WTeO6 (space group P4/mmm, No. 123)
functional: r²SCAN+rVV10
remark: doubtful: it includes the strain energy of another functional's geometry
formation energy: -1.6 eV/atom

Fe2Co3Ni3 (space group P-4m2)
functional: PET-OMat-S (machine-learned potential)
formation energy: 0.0 eV/atom

HfTi2MoSi4 (space group Pmmm, No. 47)
functional: PBE
formation energy: -0.4 eV/atom

pyrite-type platinum dibismuthide
functional: r2SCAN
formation energy: -0.3 eV/atom

In2NP (space group P-6m2, No. 187)
functional: rev-vdW-DF2
formation energy: 0.6 eV/atom

GaAlO3 (space group R-3, No. 148)
functional: SevenNet-l3i5 (machine-learned potential)
formation energy: -2.4 eV/atom

In2BPSb2 (space group P3m1, No. 156)
functional: PBE
formation energy: 0.2 eV/atom

Y3ScO6 (space group Cmc21, No. 36)
functional: MACE-MPA-0 (machine-learned potential)
formation energy: -3.6 eV/atom